When the ReTiW2 (112) surface (Immm, No. 71) is calculated with r2SCAN meta-GGA (remark: on (112), with the saddle 1.95 eV below the gas), the CO dissociation barrier starting from the gas-phase molecule at the r2SCAN level is 0.00 eV.